First-principles data

r2SCAN+D3(BJ) predicts that orthorhombic titanium tin oxide TiSn3O8 [Immm, orthorhombic] has a formation energy per atom of -2.25 eV atom⁻¹.
PBEsol gives trigonal Mg3Cd5S5Te3 [P3m1, trigonal] a formation energy per atom of -0.75 eV atom⁻¹.
optB88-vdW predicts that AlH3 [Immm] has a formation energy per atom of -0.13 eV atom⁻¹. Experimentally, AlH3 (phase not stated) has a formation enthalpy of -11.4 kJ/mol (average value).
LDA predicts that orthorhombic TaAu intermetallic [Cmme, orthorhombic] has a formation energy per atom of -0.13 eV atom⁻¹.